When O atoms randomly occupying interstitial sites in molybdenum [Im$\bar{3}$m] (concentration of 12.0 per 100 host sites) is calculated with DFT-PBEsol, the Fermi-level DOS per atom is 0.67 states/(eV atom).
When an unsupported (110) film with a thickness of 0.63 nm, made of ruthenium aluminide [Pm$\bar{3}$m] (slab of 3 atomic layers, ordered F adlayer (7.9 atoms/nm²) on the top surface) is calculated with RPBE on rescaled r²SCAN geometries, the DOS at E$_F$ per conductor atom is 1.01 states/(eV atom).
When randomly distributed Al vacancies in TiAl$_2$ [Cmmm] (9% of Al sites, equivalent to 6.2 per 100 total lattice sites) is calculated with r²SCAN on PBEsol geometries, the Fermi-level DOS per atom is 0.59 states/(eV atom).
We ran DFT-r2SCAN on a free-standing [100] NW (diameter 0.45 nm) of titanium aluminide [P4/mmm] (indices of the four-atom cell, 4 atoms per repeat, as Al2Ti2) (remark: magnetic here, unlike the bulk, perhaps spuriously) and found that its Fermi-level DOS per atom is 0.767 states/(eV atom).
When an unsupported (0001) film with a thickness of 1.11 nm, made of molybdenum phosphide [P$\bar{6}$m2] (7-atomic-layer slab, Mo termination on both surfaces, ordered H overlayer adsorbed on the upper one at a coverage of 5.5 atoms/nm²) is calculated with RPBE on rescaled r²SCAN geometries, the DOS at E$_F$ per conductor atom is 0.918 states/(eV atom).
When an unsupported (111) film with a thickness of 0.62 nm, made of nickel disilicide [Fm$\bar{3}$m] (6-atomic-layer slab, Si-terminated on both sides, unrelaxed spacing of 0.78 Å to the subsurface Ni layer, ordered Cl adlayer of 8 atoms/nm² on the top surface) is calculated with DFT-r2SCAN, the DOS at E$_F$ per conductor atom is 0.528 states/(eV atom).
We ran DFT-r2SCAN on a free-standing [110] NW (diameter 1.28 nm) of tantalum arsenide [I4$_1$md] (Ta$_{18}$As$_{18}$ per period, 36 atoms in total) (remark: partly reconstructed from the ideal cut) and found that its Fermi-level DOS per atom is 0.478 states/(eV atom).
We ran LDA on PBEsol geometries on antisite disorder in RuSi [Pm-3m] (long-range order parameter 0.75, where 1 is ordered and 0 random) (remark: the lattice partly rebuilt itself on relaxing; a cell changed shape, which a film might not allow; not fully relaxed) and found that its Fermi-level DOS per atom is 0.34 states/(eV atom) and its ΔE per atom with respect to the ideal crystal is 0.234 eV atom⁻¹.
We ran LDA on PBEsol geometries on a-OsAl (quenched from the melt) (remark: a learned potential made the glass) and found that its DOS(E$_F$) is 0.58 states/(eV atom) and its energy above the Pm-3m crystal is 0.309 eV/atom.
We ran LDA on PBEsol geometries on oxygen atoms randomly occupying nitrogen lattice sites in tantalum mononitride [P$\bar{6}$m2] (24% of N sites, equivalent to 11.8 per 100 total lattice sites) and found that its Fermi-level DOS per atom is 0.36 states/(eV atom).
We ran LDA on PBEsol geometries on randomly distributed Hf vacancies in hafnium mononitride [Fm$\bar{3}$m] (6% of Hf sites, equivalent to 2.9 per 100 total lattice sites) and found that its Fermi-level DOS per atom is 0.28 states/(eV atom).
When randomly placed Si vacancies in TiSi2 [Fddd] (2.9 per 100 lattice sites, or 4% of the Si sites) is calculated with DFT-PBEsol, the Fermi-level DOS per atom is 0.46 states/(eV atom).
We ran RPBE on rescaled r²SCAN geometries on an unsupported (11$\bar{2}$0) film with a thickness of 1.35 nm, made of ruthenium metal [P6$_3$/mmc] (10-atomic-layer-thick film) (remark: functionals differ widely on its moments) and found that its Fermi-level DOS per atom is 1.06 states/(eV atom).
When an unsupported (100) film with a thickness of 1.24 nm, made of cobalt disilicide [Fm$\bar{3}$m] (9-atomic-layer slab, Si termination on both surfaces, ordered N overlayer adsorbed on the upper one at a coverage of 7.1 atoms/nm²) is calculated with DFT-r2SCAN, the DOS at E$_F$ per conductor atom is 0.246 states/(eV atom).
We ran DFT-r2SCAN on an unsupported (111) film with a thickness of 0.69 nm, made of aluminum [Fm$\bar{3}$m] (slab of 3 atomic layers, ordered F adlayer (7.3 atoms/nm²) on the top surface) (remark: partly reconstructed from the ideal cut) and found that its DOS at E$_F$ per conductor atom is 0.420 states/(eV atom).
We ran LDA on PBEsol geometries on oxygen atoms randomly occupying carbon lattice sites in tantalum monocarbide [Fm$\bar{3}$m] (12% of C sites, equivalent to 5.8 per 100 total lattice sites) and found that its Fermi-level DOS per atom is 0.33 states/(eV atom).